Calculations on the (10-10) surface of AuPd2InSn2 [P-3m1] (15.9 Å film) with r²SCAN yield a density of states within about 0.2 eV of the Fermi level of 0.449 states/eV per atom.
Calculations on a titanium atom occupying a niobium lattice site in NbPtRh2 [#123] (1 in 8) with GGA-PBEsol yield a density of states within about 0.4 eV of the Fermi level of 0.573 states/eV per atom.
With GGA-PBEsol, we obtain for FeGdSi [#129] a lattice constant a of 3.996 Å, a lattice constant c of 6.538 Å, a density of 7.671 g/cm³, a mean distance to the nearest neighbour of 2.494 Å and a mean distance from Fe to its 4 nearest neighbours of 2.304 Å. As measured, it has a = 4.001, c = 6.798 Å (PbFCl type).
With HSE, we obtain for the (100) face of CdK2S4Sn [#121] (15.4 Å film) a calculated band gap of 3.36 eV. Experiment gives bulk CdK2S4Sn (monoclinic) a band gap of 2.2 eV.
With HSE, we obtain for BiSe4Tl5 [#12] a calculated band gap of 0.56 eV.
With r²SCAN, we obtain for the (10-10) face of AgCu2Sb2Sr [#164] (3.8 Å film) (remark: doubtful) a work function of 4.21 eV.
With rev-vdW-DF2, we obtain for the (110) face of MnP-type PdSi (4.4 Å film) (remark: doubtful) a density of states within about 0.2 eV of the Fermi level of 0.405 states/eV per atom.
Calculations on Ba3P4Zn2 [#12] with HSE yield a calculated smallest direct gap of 0.341 eV.